DFT results

Crystal & Space group & Case & Method & Result \\
\hline
PbGeH8 & Amm2 & - & rev-vdW-DF2 & density of states within about 0.2 eV of the Fermi level 0.186 states/eV per atom \\
hexagonal TiNi & P-6m2 & on the lattice of TiCu & WC & density of states within about 0.2 eV of the Fermi level 1.730 states/eV per atom; mean Fermi velocity 2.307 10⁵ m/s; largest spin moment on one atom 0.000 μB \\
MoVS4 & P-6m2 & - & DFT-r2SCAN & density of states within about 0.2 eV of the Fermi level 0.136 states/eV per atom; spin polarisation near the Fermi level -52.94 %; largest spin moment on one atom 0.921 μB \\
tetragonal KCuVN2 & P-4m2 & -1% biaxial strain in the (001) plane & DFT (LDA) & density of states within about 0.2 eV of the Fermi level 0.470 states/eV per atom \\
Nb & Im-3m & -1% biaxial strain in the (001) plane & DFT-PBEsol & density of states within about 0.2 eV of the Fermi level 1.472 states/eV per atom; mean Fermi velocity 5.742 10⁵ m/s; energy relative to the unstrained cell 2.721 meV/atom; mean in-plane stress, positive in tension -2.435 GPa \\
orthorhombic TiWRu3Ni3 & Pmm2 & +3% biaxial strain in the (100) plane & DFT-PBEsol & density of states within about 0.2 eV of the Fermi level 0.970 states/eV per atom; energy relative to the unstrained cell 18.99 meV/atom; mean in-plane stress, positive in tension 7.200 GPa \\
tetragonal MoSi2 & - & +1.6% uniaxial strain along [110] & DFT-PBEsol & density of states within about 0.2 eV of the Fermi level 0.082 states/eV per atom; energy relative to the unstrained cell 4.670 meV/atom; uniaxial stress, positive in tension 6.886 GPa \\
Sr2HfRuO6 & I4/m & +2.4% uniaxial strain along [110], other dimensions held & DFT-PBE & density of states within about 0.2 eV of the Fermi level 0.288 states/eV per atom; spin polarisation near the Fermi level -98.56 %; largest spin moment on one atom 1.404 μB; energy relative to the unstrained cell 6.544 meV/atom; uniaxial stress, positive in tension 6.745 GPa \\